Simulation summary

CaV2(PO4)2 (C2/c) by HSE06 hybrid DFT → calculated direct band gap 3.35 eV
BaAg(SO$_4$)$_2$ (C2/m, no. 12) by HSE06 hybrid DFT → calculated direct band gap 2.28 eV
La3Ga5GeO14 (P321) by HSE06 hybrid DFT → calculated direct band gap 5.25 eV, calculated band gap in the presence of spin-orbit coupling 5.22 eV
SiAs$_4$Se$_8$ (F-43m, no. 216) by GW (G0W0 from r2SCAN) → calculated direct band gap 1.73 eV, Z(VBM) 0.75, quasiparticle weight at the conduction band minimum 0.77, calculated band gap in the presence of spin-orbit coupling 1.06 eV, calculated minimum vertical band gap in the presence of SOC 1.68 eV
BaLa$_2$S$_4$ (Cmcm, no. 63) by HSE06 hybrid DFT → calculated direct band gap 2.53 eV, calculated band gap in the presence of spin-orbit coupling 2.43 eV
BaAgAs (P-6m2, no. 187) by HSE06 hybrid DFT → calculated direct band gap 1.03 eV, calculated band gap in the presence of spin-orbit coupling 0.28 eV, calculated minimum vertical band gap in the presence of SOC 0.99 eV
Co$_2$GeO$_3$ (P-1, no. 2) by r2SCAN+U → calculated direct band gap 1.95 eV
KPuMo$_2$O$_8$ (P-3m1, no. 164) by HSE06 hybrid DFT → calculated direct band gap 2.59 eV
PbTe (lead telluride) (P6$_3$/mmc, no. 194) by HSE06 hybrid DFT → calculated direct band gap 0.46 eV, calculated band gap in the presence of spin-orbit coupling 0.00 eV [observed: PbTe (rock salt, Fm-3m): band gap = 0.31 eV (300 K); PbTe (rocksalt, Fm-3m): smallest direct gap = 0.32 eV (300 K)]
C$_9$H$_{10}$ClNO$_5$S (P-1, no. 2) by HSE06 hybrid DFT → calculated direct band gap 3.04 eV, calculated band gap in the presence of spin-orbit coupling 3.04 eV
C$_{12}$H$_{15}$NOS (P-1, no. 2) by HSE06 hybrid DFT → calculated direct band gap 3.32 eV, calculated band gap in the presence of spin-orbit coupling 3.27 eV
Cs$_5$TaO$_4$F$_2$ (Amm2, no. 38) by HSE06 hybrid DFT → calculated direct band gap 5.14 eV, calculated band gap in the presence of spin-orbit coupling 5.13 eV, calculated minimum vertical band gap in the presence of SOC 5.13 eV
Cs2InI5 (I4mm) by HSE06 hybrid DFT → calculated direct band gap 2.49 eV, calculated band gap in the presence of spin-orbit coupling 2.14 eV, calculated minimum vertical band gap in the presence of SOC 2.18 eV
RbLiZnH$_4$ (P2$_1$/m, no. 11) by HSE06 hybrid DFT → calculated direct band gap 5.36 eV, calculated band gap in the presence of spin-orbit coupling 5.26 eV
UOI (C2/m, no. 12) by HSE06 hybrid DFT → calculated direct band gap 2.03 eV
Cu$_2$PtBr$_6$ (R-3, no. 148) by r2SCAN+rVV10 → calculated direct band gap 0.94 eV, calculated band gap in the presence of spin-orbit coupling 0.79 eV
Rb$_3$VO$_2$S$_2$ (Fmm2, no. 42) by HSE06 hybrid DFT → calculated direct band gap 3.32 eV, calculated band gap in the presence of spin-orbit coupling 3.26 eV
BaScO$_2$F (P4/mmm, no. 123) by r2SCAN meta-GGA → calculated direct band gap 3.99 eV
NaInGa$_2$Br$_8$ (P-3, no. 147) by HSE06 hybrid DFT → calculated direct band gap 5.02 eV, calculated band gap in the presence of spin-orbit coupling 4.78 eV
BaMg$_2$P$_2$ (P-3m1, no. 164) by HSE06 hybrid DFT → calculated direct band gap 2.49 eV, calculated band gap in the presence of spin-orbit coupling 1.77 eV
(NH4)2NaAlF6 (Fm-3m) by GW (G0W0 from r2SCAN) → calculated direct band gap 11.76 eV, Z(VBM) 0.82, quasiparticle weight at the conduction band minimum 0.90
C$_{10}$H$_{12}$ClNO$_2$ (P-1, no. 2) by HSE06 hybrid DFT → calculated direct band gap 4.15 eV, calculated band gap in the presence of spin-orbit coupling 4.15 eV
Cu$_2$AlF$_6$ (Pnnm, no. 58) by HSE06 hybrid DFT → calculated direct band gap 0.54 eV
NaLiPaTe₃ (Cmcm) by HSE06 hybrid DFT → calculated direct band gap 2.27 eV